compound	symmetry	case	functional	remark	result
Ge2Sb4STe7	Pm	neutral Ge interstitial, 28-atom cell	vdW-DF-C09	-	theoretical energy separation between the highest filled and lowest empty states 0.000 eV
Zr2TiVS8	P-3m1, #164	neutral Va_S (site 1 of 4), 36-atom host supercell	rVV10	-	theoretical energy separation between the highest filled and lowest empty states 0.000 eV
Ta3Zn2N	P4132	Hf substituting for Ta, 1 in 12	r2SCAN+SOC	-	theoretical energy separation between the highest filled and lowest empty states 0.000 eV
Cu2HgSnS4	Pmn2_1, #31	As_S (site 3 of 3), x_As = 12.5%	LDA	-	theoretical energy separation between the highest filled and lowest empty states 0.000 eV
Ba2LaRuO6	P-1, #2	F_O (site 3 of 3), substituted fraction x = 1/24	HISS	not the ground state	theoretical energy separation between the highest filled and lowest empty states 2.045 eV; net spin magnetic moment per cell 11 Bohr magnetons; largest local magnetic moment (spin contribution) 1.972 Bohr magnetons
In6P2As3Sb	Pmm2	-	r2SCAN	-	theoretical energy separation between the highest filled and lowest empty states 0.000 eV
ZnTa2O6	Imm2, #44	N_O (site 2 of 3), substituted fraction x = 1/24	HSE06	-	theoretical energy separation between the highest filled and lowest empty states 1.878 eV; net spin magnetic moment per cell 1 Bohr magnetons; largest local magnetic moment (spin contribution) 0.668 Bohr magnetons
In3BN4	P6_3mc, #186	P_N (site 1 of 2), substituted fraction x = 1/16	PBEsol+D3(BJ)	-	theoretical energy separation between the highest filled and lowest empty states 0.000 eV
BeHg2Te3	P3m1, #156	-	HSE06	-	theoretical energy separation between the highest filled and lowest empty states 0.488 eV
Ga6AlAs6Sb	R3m	neutral Ga-on-As antisite (site 1 of 6), 42-atom cell	LDA	-	theoretical energy separation between the highest filled and lowest empty states 0.000 eV
In2AlAs2Sb	Cm, #8	-	LDA	-	theoretical energy separation between the highest filled and lowest empty states 0.074 eV
ZrSn2Se6	P-3m1, #164	neutral Sn_Zr, 36-atom host supercell	HSE06+D3(BJ)	-	theoretical energy separation between the highest filled and lowest empty states 0.121 eV
In7GaAs6Sb2	Pm	-	SOGGA	-	theoretical energy separation between the highest filled and lowest empty states 0.000 eV
Ga2Al5N7	R3m, #160	C_N (site 1 of 7), x_C = 4.76%	HSE06	-	theoretical energy separation between the highest filled and lowest empty states 0.655 eV
SrS2	C2/c	P substituting for S, 1 in 16	HISS	-	theoretical energy separation between the highest filled and lowest empty states 1.511 eV; net spin magnetic moment per cell 1 Bohr magnetons; largest local magnetic moment (spin contribution) 0.312 Bohr magnetons
TiSn3S8	R-3m	P substituting for S (next to 2 Sn and 1 Ti), 1 in 16	LDA	-	theoretical energy separation between the highest filled and lowest empty states 0.000 eV